First-principles data

Q: What does DFT-LDA give for a tin substitutional on iridium (SnIr) in A15 Mo3Ir (1-in-8 replacement) (remark: doubtful: it includes the strain energy of another functional's geometry)?
A: The ΔE_sub is 0.70 eV.

Q: What does GGA-PBEsol give for orthorhombic FeIr3Zn2(010) surface (Cmmm, orthorhombic) (film thickness 19.0 Å)?
A: The density of electronic states g(E) within roughly 0.2 eV on either side of the Fermi level is 0.729 states/eV per atom, the degree of spin polarisation around EF is 23.60 % and the largest local magnetic moment (spin contribution) is 3.014 Bohr magnetons.

Q: What does mBEEF give for tetragonal CrGaAl2 (I4/mmm, tetragonal)?
A: The density of electronic states g(E) within roughly 0.4 eV on either side of the Fermi level is 0.281 states/eV per atom and the largest local magnetic moment (spin contribution) is 2.865 Bohr magnetons.

Task: estimate the GAM result for a tantalum substitutional on titanium (Ta_Ti) in tetragonal TiV5W2 (I4/mmm, tetragonal) (1-in-4 replacement) (remark: doubtful: it includes the strain energy of another functional's geometry).
Answer: ΔE_sub -0.05 eV

Task: estimate the r²SCAN result for orthorhombic ReFeP(010) surface (Pnma, orthorhombic) (film thickness 3.7 Å) (remark: doubtful).
Answer: work function φ 3.73 eV

Task: estimate the r²SCAN result for a germanium substitutional on tellurium (GeTe) in NiAs-type MgTe (x_Ge = 4.17%).
Answer: unit-cell parameter a 4.184 angstrom, lattice constant c 6.909 angstrom, average nearest-neighbor distance at the 6-coordinate dopant site 2.894 angstrom and volumetric strain based on volume per atom -0.481 %

Q: What does r²SCAN give for Mo substituting for V in Sc2VRh5B2 (P4/mbm) (1 in 4)?
A: The density of electronic states g(E) within roughly 0.4 eV on either side of the Fermi level is 0.417 states/eV per atom, the degree of spin polarisation around EF is 27.76 %, the total spin magnetic moment of the cell is 5.803 Bohr magnetons and the largest local magnetic moment (spin contribution) is 1.655 Bohr magnetons.

Task: estimate the HSE result for Hf5RhSb2 (I4/mcm).
Answer: theoretical electronic band gap 0.00 eV